Ga1 Si1 Zr4 (I422, no. 97), neutral Zr interstitial, 24-atom cell
functional: HSE06
density of states N(E) averaged over approximately E_F ± 0.4 eV: 0.485 states/eV per atom

Sr5AgO6 (C2/m), neutral O vacancy (site 1 of 2), 36-atom cell
functional: PBEsol
density of states N(E) averaged over approximately E_F ± 0.4 eV: 0.328 states/eV per atom